First-principles data

Crystal; Symmetry; Theory; Result
AgScSSe; R-3m; DFT (r2SCAN); min. optical phonon freq. at Γ (imag. as negative) 63.73 1/cm
Ga2AgLiSe4; I-4; DFT (r2SCAN); "ρ_calc 4.907 g cm⁻³; mean NN distance 2.463 Å; unit-cell parameter a 5.950 Å; lattice constant c 10.90 Å; avg. distance from Ag to its 4 NNs 2.647 Å; avg. distance from Li to its 4 NNs 2.558 Å"
Mg2Sn2GeO8; C2; r2SCAN+D3(BJ)-ATM; volume per atom 11.6 Å³ per atom
dirubidium tetrachlorochromate; I4/mmm; PBEsol+DMFT; "largest long-lived d-shell local moment in the paramagnetic state 3.924 μB; instantaneous d-shell moment (maximum over sites) 3.978 μB"